- Be2SnSiAs4 in I-4: r²SCAN+rVV10 volume 20 Å³ per atom
- alpha-platinum dibismuthide: r²SCAN net moment 0.0 μB per atom
- BaZnOS (barium zinc oxysulfide) in Cmcm, no. 63: r²SCAN energy of formation -2.1 eV per atom
- BiBr6Li3 in C2/m, no. 12: r²SCAN+rVV10 bulk modulus 20 GPa
- GaHfPd2(211) slab in Fm-3m, no. 225: r²SCAN surface energy 1.7 J/m²
- CdTe2Tl2 in P21/c, no. 14: r²SCAN bulk modulus 17 GPa
- MgCN2 (magnesium carbodiimide) in R-3m, no. 166: derived from HSE06, and from the study of self-trapping (r²SCAN+rVV10, with the carrier's self-interaction removed), with any spin-orbit correction calculated band gap, with any spin-orbit shift, less the depth of the self-trapped hole's level 4.16 eV
- PtO (platinous oxide) in P42/mmc, no. 131, (110)-oriented surface: GGA-PBEsol surface energy 1.1 J/m²
- Zr3NbC2N2 in R-3m, (01-18) surface: r²SCAN adsorption energy of whole NH3 in r2SCAN -0.85 eV
- Al2GeMgN4 in I-42m, no. 121: PBE0 volume 11 Å³ per atom
- F8H2Na2Pt in C2/m, no. 12: r²SCAN electronic permittivity by r2SCAN 2.22
- InSi11Y20 in Amm2, no. 38: r²SCAN bulk modulus 73 GPa
- B6BaNi12 in R-3m, no. 166, Si_i: r²SCAN (remark: with one B atom pushed out of its site, with the framework broken) binding energy of one added Si atom -0.51 eV
- Bi2Ge2O7 in C2/m, no. 12: an optimally tuned hybrid (PBE-based) tuned share of exact exchange at short range 23.8 %, spread of the Wannier function that it's tuned on 1.01 Å²
- As4Fe4NaSr in Cmmm, no. 65: r²SCAN volume 20 Å³ per atom
- CaPd2As2 in I4/mmm, compare: mixture: RPBE volume in RPBE 20.02 Å³ per atom, formation energy in RPBE -0.683 eV per atom
- Mg6Se5S in C2/m: r²SCAN+rVV10 net moment 0.0 μB per atom
- MgIn2SnAs4 in I-42m, interstitial Zn: r²SCAN+rVV10, against HSE06's band edges defect's deepest level, from the nearer band edge 0.05 eV
- BaGa2Sb2 in Pnma, no. 62, Fe_i: the study of a defect (r²SCAN+rVV10, against HSE06's band edges) defect's formation energy in mid-gap, under the growth that favours it 1.70 eV, interstitial's formation energy in mid-gap, from its element 1.62 eV
- L10 iron platinum in P4/mmm, no. 123, transition: Curie: r²SCAN linear response mean-field Curie temperature by linear response 1145 K, Curie-Weiss temperature by linear response 1145 K, magnon bandwidth by linear response 339 meV
- CdIn4Bi4S in R3m: HSE calculated band gap 0.0 eV
- cubic Laves phase lanthanum dialuminide(331) slab: r²SCAN+rVV10 work function 3.2 eV
- Co4Pt(121) slab in I4/m, no. 87: r²SCAN surface energy 2.0 J/m²
- AgCuHgGeTe4 in I-4, (102) surface: r²SCAN+rVV10 surface energy 0.4 J/m²